Computed values

r²SCAN+U shifted to the HSE06 gap run on K3FeO3 in C2/m, monoclinic finished: direct absorption edge (α = 1 μm⁻¹) = 3.84 eV, computed onset energy in excess of the band gap E_g = 0.19 eV, direct absorption edge (α = 10 μm⁻¹) = 4.32 eV, 589 nm absorption coefficient due to k-conserving transitions = 0.00 per μm, theoretical maximum power conversion efficiency of a 0.5 μm thick solar cell from direct absorption = 0.4 %
r²SCAN shifted to the HSE06 gap run on NaMg2AlS4 in I-42m, tetragonal finished: direct absorption edge (α = 1 μm⁻¹) = 4.63 eV, computed onset energy in excess of the band gap E_g = 0.16 eV, direct absorption edge (α = 10 μm⁻¹) = 5.25 eV, 589 nm absorption coefficient due to k-conserving transitions = 0.00 per μm, theoretical maximum power conversion efficiency of a 0.5 μm thick solar cell from direct absorption = 0.0 %
r²SCAN+rVV10 shifted to the HSE06 gap run on C10H20N2NiS4 in P21/c, monoclinic finished: direct absorption edge (α = 1 μm⁻¹) = 3.51 eV, computed onset energy in excess of the band gap E_g = 0.01 eV, direct absorption edge (α = 10 μm⁻¹) = 4.14 eV, 589 nm absorption coefficient due to k-conserving transitions = 0.00 per μm, theoretical maximum power conversion efficiency of a 0.5 μm thick solar cell from direct absorption = 1.0 %
r²SCAN shifted to the HSE06 gap run on KThF5 in C2/c finished: direct absorption edge (α = 1 μm⁻¹) = 9.37 eV, computed onset energy in excess of the band gap E_g = 0.15 eV, direct absorption edge (α = 10 μm⁻¹) = 9.78 eV, 589 nm absorption coefficient due to k-conserving transitions = 0.00 per μm, theoretical maximum power conversion efficiency of a 0.5 μm thick solar cell from direct absorption = 0.0 %
r²SCAN shifted to the HSE06 gap run on Rb2KPaF8 in I-4m2 finished: direct absorption edge (α = 1 μm⁻¹) = 6.87 eV, computed onset energy in excess of the band gap E_g = 0.09 eV, direct absorption edge (α = 10 μm⁻¹) = 7.00 eV, 589 nm absorption coefficient due to k-conserving transitions = 0.00 per μm, theoretical maximum power conversion efficiency of a 0.5 μm thick solar cell from direct absorption = 0.0 %
r²SCAN shifted to the HSE06 gap run on CsTl2LaF6 in R3 finished: direct absorption edge (α = 1 μm⁻¹) = 5.82 eV, computed onset energy in excess of the band gap E_g = 0.35 eV, direct absorption edge (α = 10 μm⁻¹) = 5.93 eV, 589 nm absorption coefficient due to k-conserving transitions = 0.00 per μm, theoretical maximum power conversion efficiency of a 0.5 μm thick solar cell from direct absorption = 0.0 %
r²SCAN shifted to the HSE06 gap run on Sc4Zr3O12 in P-1, triclinic finished: direct absorption edge (α = 1 μm⁻¹) = 5.91 eV, computed onset energy in excess of the band gap E_g = 0.09 eV, direct absorption edge (α = 10 μm⁻¹) = 6.20 eV, 589 nm absorption coefficient due to k-conserving transitions = 0.00 per μm, theoretical maximum power conversion efficiency of a 0.5 μm thick solar cell from direct absorption = 0.0 %
r²SCAN+rVV10 shifted to the HSE06 gap run on NH4(HCl)4Cl in I41/a, tetragonal finished: direct absorption edge (α = 1 μm⁻¹) = 7.19 eV, computed onset energy in excess of the band gap E_g = 0.23 eV, direct absorption edge (α = 10 μm⁻¹) = 7.85 eV, 589 nm absorption coefficient due to k-conserving transitions = 0.00 per μm, theoretical maximum power conversion efficiency of a 0.5 μm thick solar cell from direct absorption = 0.0 %
r²SCAN shifted to the HSE06 gap run on Pr(HCO2)3 in R3m, rhombohedral (remark: 4f levels left out) finished: direct absorption edge (α = 1 μm⁻¹) = 6.25 eV, computed onset energy in excess of the band gap E_g = 0.18 eV, direct absorption edge (α = 10 μm⁻¹) = 7.07 eV, 589 nm absorption coefficient due to k-conserving transitions = 0.00 per μm, theoretical maximum power conversion efficiency of a 0.5 μm thick solar cell from direct absorption = 0.0 %
r²SCAN+rVV10 shifted to the HSE06 gap run on Rb2PaCl4F2 in C2/m finished: direct absorption edge (α = 1 μm⁻¹) = 4.45 eV, computed onset energy in excess of the band gap E_g = 1.11 eV, direct absorption edge (α = 10 μm⁻¹) = 7.09 eV, 589 nm absorption coefficient due to k-conserving transitions = 0.00 per μm, theoretical maximum power conversion efficiency of a 0.5 μm thick solar cell from direct absorption = 0.1 %
r²SCAN shifted to the HSE06 gap run on RbTaTeO6 in Imma, orthorhombic finished: direct absorption edge (α = 1 μm⁻¹) = 4.69 eV, computed onset energy in excess of the band gap E_g = 0.58 eV, direct absorption edge (α = 10 μm⁻¹) = 5.08 eV, 589 nm absorption coefficient due to k-conserving transitions = 0.00 per μm, theoretical maximum power conversion efficiency of a 0.5 μm thick solar cell from direct absorption = 0.0 %
r²SCAN shifted to the HSE06 gap run on CaGeSiO5 in C2/c, monoclinic finished: direct absorption edge (α = 1 μm⁻¹) = 6.23 eV, computed onset energy in excess of the band gap E_g = 0.50 eV, direct absorption edge (α = 10 μm⁻¹) = 7.01 eV, 589 nm absorption coefficient due to k-conserving transitions = 0.00 per μm, theoretical maximum power conversion efficiency of a 0.5 μm thick solar cell from direct absorption = 0.0 %
r²SCAN shifted to the HSE06 gap run on Li4PdZrO6 in C2, monoclinic finished: direct absorption edge (α = 1 μm⁻¹) = 3.78 eV, computed onset energy in excess of the band gap E_g = 0.24 eV, direct absorption edge (α = 10 μm⁻¹) = 3.93 eV, 589 nm absorption coefficient due to k-conserving transitions = 0.00 per μm, theoretical maximum power conversion efficiency of a 0.5 μm thick solar cell from direct absorption = 0.3 %
r²SCAN+rVV10 shifted to the HSE06 gap run on C7H11KO9S in P-1, triclinic finished: direct absorption edge (α = 1 μm⁻¹) = 4.29 eV, computed onset energy in excess of the band gap E_g = 0.04 eV, direct absorption edge (α = 10 μm⁻¹) = 4.29 eV, 589 nm absorption coefficient due to k-conserving transitions = 0.00 per μm, theoretical maximum power conversion efficiency of a 0.5 μm thick solar cell from direct absorption = 0.0 %
r²SCAN+rVV10 shifted to the HSE06 gap run on Li2SrThCl8 in P2/m, monoclinic finished: direct absorption edge (α = 1 μm⁻¹) = 5.73 eV, computed onset energy in excess of the band gap E_g = 0.19 eV, direct absorption edge (α = 10 μm⁻¹) = 6.08 eV, 589 nm absorption coefficient due to k-conserving transitions = 0.00 per μm, theoretical maximum power conversion efficiency of a 0.5 μm thick solar cell from direct absorption = 0.0 %
r²SCAN+U+rVV10 shifted to the HSE06 gap run on CH2CoO3 in R-3, rhombohedral finished: direct absorption edge (α = 1 μm⁻¹) = 4.58 eV, computed onset energy in excess of the band gap E_g = 0.19 eV, direct absorption edge (α = 10 μm⁻¹) = 6.09 eV, 589 nm absorption coefficient due to k-conserving transitions = 0.00 per μm, theoretical maximum power conversion efficiency of a 0.5 μm thick solar cell from direct absorption = 0.0 %